## PrVOSe2 (space group C2/m)
optPBE-vdW results
net magnetic moment: 0.80 μB per atom

## C8H4P2 (space group P21/c)
r2SCAN results
remark: doubtful: it includes the strain energy of another functional's geometry
formation energy: 0.27 eV per atom

## Fe3Sn (space group P6_3/mmc), -0.5% axial strain in the [1-100] direction
PET-OMat-S (machine-learned potential) results
energy relative to the unstrained cell: 0.165 meV/atom
uniaxial stress, positive in tension: -0.748 GPa

## La12Ga3Al (space group P4/mmm)
PBEsol results
bulk modulus: 45 GPa

## InTi4NiSe8 (space group F-43m)
LDA results
density of states within about 0.4 eV of the Fermi level: 0.672 states/eV per atom
spin polarisation near the Fermi level: 18.99 %
largest spin moment on one atom: 0.399 μB

## Pb9SnBi2 (space group P4/mmm)
PET-OMat-S (machine-learned potential) results
remark: without LO-TO splitting
highest zone-center phonon frequency: 70 cm⁻¹

## Cr4Ru (space group I4/m)
r2SCAN results
density of states within about 0.2 eV of the Fermi level: 1.086 states/eV per atom

## ScTiPd6 (space group P4/mmm), (001) in-plane biaxial strain of +1%
PET-OMat-S (machine-learned potential) results
energy relative to the unstrained cell: 1.882 meV/atom
mean in-plane stress, positive in tension: 1.878 GPa

## MgZn3O4 (space group Pm), +1.5% [001] uniaxial strain, lateral dimensions fixed
rigid-ion Morse (force field) results
energy relative to the unstrained cell: 1.633 meV/atom
uniaxial stress, positive in tension: 2.949 GPa

## CsTaAs2O8 (space group C2/m)
LAK results
remark: doubtful: it includes the strain energy of another functional's geometry
formation energy: -2.11 eV per atom

## FeSb2O6 (space group P-31m)
PET-OMat-S (machine-learned potential) results
remark: without LO-TO splitting
highest zone-center phonon frequency: 623 cm⁻¹

## LiZnBN2 (space group I-4m2)
PBEsol results
formation energy: -0.61 eV per atom

## LuNb2Al4 (space group I4/mmm), +2% biaxial strain in the (001) plane
vdW-DF2 results
density of states within about 0.2 eV of the Fermi level: 0.540 states/eV per atom
energy relative to the unstrained cell: 10.57 meV/atom
mean in-plane stress, positive in tension: 4.194 GPa

## Cu4P3Se4 (space group P-1)
PBEsol+D3(BJ) results
calculated smallest direct gap: 0.979 eV

## ScMnSi (space group Pnma)
PET-OMat-S (machine-learned potential) results
volume: 15.7 Å³ per atom

## Sr2Ti2P2OF2 (space group I4/mmm)
TPSS results
remark: doubtful: it includes the strain energy of another functional's geometry
formation energy: -2.46 eV per atom

## Sc6AlGaN8 (space group C2)
LDA results
mean electron effective mass: 0.33 electron masses

## CaPt2AlSn (space group P4/nmm), -1% axial strain in the [110] direction
r2SCAN results
mean transverse strain: 0.468 %

## Sn3SSeTe (space group C2/m), C2 ordered phase, 57% dissimilar pairs
PET-OMAD-S (machine-learned potential) results
bulk modulus: 50 GPa

## CdSn2Se2Te (space group Fmmm)
PET-OMat-S (machine-learned potential) results
elastic Debye temperature: 180.1 K

## TaS2 (space group R-3m), -3% axial strain in the [11-20] direction
LDA results
density of states within about 0.2 eV of the Fermi level: 0.456 states/eV per atom
mean Fermi velocity: 5.654 10⁵ m/s
energy relative to the unstrained cell: 9.927 meV/atom
uniaxial stress, positive in tension: -5.670 GPa

## GaAl3BP5 (space group R3m)
r2SCAN results
volume: 18.7 Å³ per atom

## Ru3RhCo6 (space group P3m1), +1.5% axial strain in the [1-100] direction
PBEsol results
remark: doubtful
net magnetic moment: 0.76 μB per atom

## Li2InBS4 (space group Ama2)
SCAN+rVV10 results
remark: doubtful: it includes the strain energy of another functional's geometry
energy relative to the I-4 order: 45.65 meV/atom